* LiZnSiB6 in Cmce: DD-r²SCANH with spin-orbit coupling theoretical band gap 1.21 eV
* WHfC₂ in R-3m, rhombohedral: r2SCAN theoretical band gap 0.00 eV